First-principles data

C8H16Au2N8Ni (No. 12) was studied in r2SCAN+rVV10, where its first-order pressure coefficient of the electronic gap equals -312 meV/GPa, its calculated dE_g/d ln V equals 3.71 eV, its calculated dE_g^dir/d ln V equals 3.71 eV, its volume dependence of the magnetic moment, ∂ln m/∂ln V equals 0.02 and its hydrostatic bulk modulus equals 11.9 GPa.

Experimentally, BF3 (phase not stated) has a density of 1.87 g/cm³ (143 K, solid, relative density). trifluoroborane (No. 14) was studied in r2SCAN+rVV10, where its modulus of rigidity equals 4.9 GPa, its elastic modulus equals 12.7 GPa, its Poisson's ratio (μ) equals 0.31, its crystallographic density Dx equals 2.25 g/cm^3, its hydrostatic bulk modulus equals 10.8 GPa and its universal elastic anisotropy index equals 10.